{"compound": "amorphous InGaZnO_x (In/Ga/Zn molar ratio 1/1/2)", "system": "Ga atom (bonded to 4 O; 2.46 Å from the defect) at an O vacancy (charge +2; the missing O was bonded to 2 In and 1 Ga; nearest metals In at 2.2 Å, Ga at 2.5 Å, In at 2.5 Å, Zn at 3.4 Å and In at 3.9 Å)", "method": "HSE06 on r2SCAN geometries", "remark": "such values missed their lab check; a learned potential made the glass; includes a lasting rearrangement of the glass", "nuclear quadrupole coupling constant C_Q of ⁷¹Ga [MHz]": -22.6}
{"compound": "amorphous InGaZnO₄ (a-InGaZnO₄)", "system": "Ga atom (neighbours O at 1.83, 1.85 and 1.90 Å; H at 1.58 Å; nearest metal Ga at 3.09 Å; 1.58 Å from the defect) at an O vacancy holding one H (charge +1; as H on metal; the missing O was bonded to 1 In and 3 Ga; nearest metals Ga at 2.0 Å, Ga at 2.3 Å, Ga at 2.4 Å, In at 2.5 Å and Ga at 3.7 Å)", "method": "LAK on r2SCAN geometries", "remark": "such values missed their lab check; a learned potential made the glass; the sign means little, as η is near 1", "nuclear quadrupole coupling constant C_Q of ⁷¹Ga [MHz]": -14.5, "electric field gradient asymmetry parameter": 0.97}
{"compound": "amorphous gallium-zinc oxide (1:1 Ga:Zn)", "system": "Ga atom (bonded to 4 O; 3.57 Å from the defect) at an O vacancy holding one H (charge +1; as H on metal; the missing O was bonded to 2 Ga and 2 Zn; nearest metals Zn at 1.8 Å, Zn at 2.0 Å, Ga at 2.5 Å, Zn at 3.0 Å and Ga at 3.0 Å)", "method": "LAK on r2SCAN geometries", "remark": "such values missed their lab check; a learned potential made the glass", "nuclear quadrupole coupling constant C_Q of ⁷¹Ga [MHz]": -13.1}
{"compound": "amorphous InGaZnO_x (In/Ga/Zn molar ratio 1/3/2)", "system": "Ga atom (bonded to 5 O; to 4 O without the defect; 3.24 Å from the defect) at an O vacancy holding one H (charge +1; as H on metal; the missing O was bonded to 1 In and 2 Ga; nearest metals Ga at 1.8 Å, In at 2.1 Å, Ga at 2.8 Å, Ga at 3.2 Å and Ga at 3.2 Å)", "method": "HSE06 on r2SCAN geometries", "remark": "such values missed their lab check; a learned potential made the glass", "nuclear quadrupole coupling constant C_Q of ⁷¹Ga [MHz]": -11.4}
{"compound": "amorphous InGaZnO_x (In/Ga/Zn molar ratio 1/2/1)", "system": "Ga atom (bonded to 5 O; 2.50 Å from the defect) at interstitial H (charge +1; as a hydroxyl; nearest metals Ga at 2.5 Å, In at 2.7 Å, Zn at 2.7 Å, In at 2.9 Å and Ga at 2.9 Å)", "method": "LAK on r2SCAN geometries", "remark": "such values missed their lab check; a learned potential made the glass", "nuclear quadrupole coupling constant C_Q of ⁷¹Ga [MHz]": -21.4}
{"compound": "amorphous InGaZnO_x (In/Ga/Zn molar ratio 4/2/3)", "system": "Ga atom (bonded to 4 O; 2.82 Å from the defect) at an O vacancy holding two H (charge +2; as one H on metal and a hydroxyl; the missing O was bonded to 2 In and 2 Ga; nearest metals Ga at 1.8 Å, Ga at 2.2 Å, In at 2.4 Å, In at 2.5 Å and Zn at 3.5 Å)", "method": "HSE06 on r2SCAN geometries", "remark": "such values missed their lab check; a learned potential made the glass; the sign means little, as η is near 1", "nuclear quadrupole coupling constant C_Q of ⁷¹Ga [MHz]": 8.5}
{"compound": "amorphous InGaZnO_x (In/Ga/Zn molar ratio 2/1/1)", "system": "Ga atom (bonded to 4 O; 3.72 Å from the defect) at interstitial H (charge -1; as H on metal; nearest metals Zn at 1.7 Å, Zn at 1.7 Å, In at 2.5 Å, Ga at 3.0 Å and Zn at 3.2 Å)", "method": "HSE06 on r2SCAN geometries", "remark": "such values missed their lab check; a learned potential made the glass; usually not the lowest form at this charge", "nuclear quadrupole coupling constant C_Q of ⁷¹Ga [MHz]": -13.9}
{"compound": "amorphous indium-gallium oxide (1:2 In:Ga)", "system": "Ga atom (with a share of the trapped electrons; neighbours O at 1.87, 1.90 and 1.97 Å; nearest metal In at 2.75 Å; 1.62 Å from the defect) at an O vacancy (charge 0; the missing O was bonded to 2 In and 1 Ga; nearest metals Ga at 1.6 Å, In at 1.9 Å, In at 2.4 Å, Ga at 3.0 Å and Ga at 3.4 Å)", "method": "LAK on r2SCAN geometries", "remark": "such values missed their lab check; a learned potential made the glass", "nuclear quadrupole coupling constant C_Q of ⁷¹Ga [MHz]": 23.2, "electric field gradient asymmetry parameter": 0.70}
{"compound": "amorphous InGaZnO_x (In/Ga/Zn molar ratio 1/1/4)", "system": "Ga atom (bonded to 4 O; 3.79 Å from the defect) at an O vacancy (charge +2; the missing O was bonded to 1 In, 1 Ga and 2 Zn; nearest metals Ga at 2.0 Å, Zn at 2.1 Å, Zn at 2.6 Å, In at 2.7 Å and Zn at 3.2 Å)", "method": "LAK on r2SCAN geometries", "remark": "such values missed their lab check; a learned potential made the glass; includes a lasting rearrangement of the glass", "nuclear quadrupole coupling constant C_Q of ⁷¹Ga [MHz]": 21.2}
{"compound": "amorphous indium-gallium oxide (1:1 In:Ga)", "system": "Ga atom (bonded to 4 O; 2.65 Å from the defect) at an O vacancy (charge +2; the missing O was bonded to 1 In and 2 Ga; nearest metals Ga at 1.9 Å, In at 2.5 Å, Ga at 2.7 Å, In at 3.4 Å and Ga at 3.5 Å)", "method": "LAK on r2SCAN geometries", "remark": "such values missed their lab check; a learned potential made the glass; includes a lasting rearrangement of the glass", "nuclear quadrupole coupling constant C_Q of ⁷¹Ga [MHz]": -23.8}
{"compound": "amorphous Ga₂O₃ (a-Ga₂O₃)", "system": "Ga atom (bonded to 5 O; 2.79 Å from the defect) at interstitial H (charge +1; as a hydroxyl; nearest metals Ga at 2.5 Å, Ga at 2.7 Å, Ga at 2.8 Å, Ga at 2.8 Å and Ga at 2.8 Å)", "method": "LAK on r2SCAN geometries", "remark": "such values missed their lab check; a learned potential made the glass", "nuclear quadrupole coupling constant C_Q of ⁷¹Ga [MHz]": -15.5}
{"compound": "amorphous Ga-Zn oxide (Ga:Zn = 5:1)", "system": "Ga atom (bonded to 4 O; 2.90 Å from the defect) at an O vacancy holding two H (charge 0; as two H on metals; the missing O was bonded to 2 Ga and 2 Zn; nearest metals Zn at 1.8 Å, Ga at 2.0 Å, Ga at 2.1 Å, Zn at 2.3 Å and Ga at 3.3 Å)", "method": "r2SCAN meta-GGA", "remark": "such values missed their lab check; a learned potential made the glass", "nuclear quadrupole coupling constant C_Q of ⁷¹Ga [MHz]": 11.7, "electric field gradient asymmetry parameter": 0.46}
{"compound": "amorphous In-Ga oxide (In:Ga = 1:5)", "system": "Ga atom (bonded to 4 O; 3.66 Å from the defect) at interstitial H (charge -1; as H on metal; nearest metals Ga at 1.5 Å, Ga at 2.5 Å, In at 2.5 Å, Ga at 3.0 Å and Ga at 3.2 Å)", "method": "HSE06 on r2SCAN geometries", "remark": "such values missed their lab check; a learned potential made the glass; usually not the lowest form at this charge; includes a lasting rearrangement of the glass", "nuclear quadrupole coupling constant C_Q of ⁷¹Ga [MHz]": -20.1}
{"compound": "amorphous InGaZnO_x (In/Ga/Zn molar ratio 2/2/1)", "system": "Ga atom (bonded to 4 O; 3.45 Å from the defect) at interstitial H (charge -1; as a hydroxyl; nearest metals Ga at 2.7 Å, In at 2.7 Å, In at 2.8 Å, In at 2.9 Å and In at 3.1 Å)", "method": "LAK on r2SCAN geometries", "remark": "such values missed their lab check; a learned potential made the glass; metals trap two of the electrons, and in HSE06 such forms are almost never as stable as charge +1; the sign means little, as η is near 1", "nuclear quadrupole coupling constant C_Q of ⁷¹Ga [MHz]": 16.4}
{"compound": "amorphous gallium-zinc oxide (2:1 Ga:Zn)", "system": "Ga atom (bonded to 4 O; 3.26 Å from the defect) at an O vacancy holding one H (charge +1; as H on metal; the missing O was bonded to 3 Ga; nearest metals Ga at 1.8 Å, Ga at 2.0 Å, Ga at 2.3 Å, Zn at 3.2 Å and Ga at 3.3 Å)", "method": "HSE06 on r2SCAN geometries", "remark": "such values missed their lab check; a learned potential made the glass", "nuclear quadrupole coupling constant C_Q of ⁷¹Ga [MHz]": 13.7}
{"compound": "amorphous In-Ga-Zn oxide (In:Ga:Zn = 4:1:1)", "system": "Ga atom (bonded to 5 O; 2.22 Å from the defect) at an O vacancy (charge +2; the missing O was bonded to 2 In and 2 Ga; nearest metals Ga at 2.2 Å, In at 2.3 Å, In at 2.5 Å, Ga at 2.8 Å and Zn at 3.3 Å)", "method": "LAK on r2SCAN geometries", "remark": "such values missed their lab check; a learned potential made the glass; includes a lasting rearrangement of the glass", "nuclear quadrupole coupling constant C_Q of ⁷¹Ga [MHz]": 19.7}
{"compound": "amorphous In-Ga-Zn oxide (In:Ga:Zn = 3:1:1)", "system": "Ga atom (bonded to 4 O; 3.38 Å from the defect) at interstitial H (charge +1; as a hydroxyl; nearest metals In at 2.4 Å, In at 2.8 Å, Zn at 2.8 Å, In at 2.8 Å and In at 2.9 Å)", "method": "r2SCAN meta-GGA", "remark": "such values missed their lab check; a learned potential made the glass", "nuclear quadrupole coupling constant C_Q of ⁷¹Ga [MHz]": 23.1, "electric field gradient asymmetry parameter": 0.38}
{"compound": "amorphous indium-gallium oxide (3:1 In:Ga)", "system": "Ga atom (bonded to 5 O; 3.24 Å from the defect) at interstitial H (charge -1; as H on metal; nearest metals In at 1.7 Å, Ga at 2.3 Å, In at 3.0 Å, Ga at 3.2 Å and Ga at 3.2 Å)", "method": "LAK on r2SCAN geometries", "remark": "such values missed their lab check; a learned potential made the glass; the structure isn't a minimum in HSE06; usually not the lowest form at this charge; includes a lasting rearrangement of the glass; the sign means little, as η is near 1", "nuclear quadrupole coupling constant C_Q of ⁷¹Ga [MHz]": 14.6}
{"compound": "amorphous In-Ga-Zn oxide (In:Ga:Zn = 5:1:6)", "system": "Ga atom (neighbours O at 1.83, 1.86 and 1.89 Å; H at 1.61 Å; nearest metal In at 3.02 Å; 1.61 Å from the defect) at an O vacancy holding two H (charge 0; as two H on metals; the missing O was bonded to 1 In, 1 Ga and 1 Zn; nearest metals Zn at 1.9 Å, Ga at 1.9 Å, In at 2.3 Å, Zn at 3.4 Å and Zn at 3.5 Å)", "method": "r2SCAN meta-GGA", "remark": "such values missed their lab check; a learned potential made the glass", "nuclear quadrupole coupling constant C_Q of ⁷¹Ga [MHz]": -15.0, "electric field gradient asymmetry parameter": 0.61}
{"compound": "amorphous InGaZnO_x (In/Ga/Zn molar ratio 1/3/6)", "system": "Ga atom (with a share of the trapped electrons; neighbours O at 1.83, 1.86 and 2.04 Å; nearest metal Ga at 2.41 Å; 1.7 Å from the defect) at an O vacancy holding one H (charge -1; as H on metal; the missing O was bonded to 1 In, 2 Ga and 1 Zn; nearest metals Ga at 1.7 Å, Ga at 1.7 Å, Zn at 1.9 Å, In at 2.6 Å and Ga at 3.2 Å)", "method": "r2SCAN meta-GGA", "remark": "such values missed their lab check; a learned potential made the glass; metals trap two of the electrons, and in HSE06 such forms are almost never as stable as charge +1", "nuclear quadrupole coupling constant C_Q of ⁷¹Ga [MHz]": 30.1, "electric field gradient asymmetry parameter": 0.55}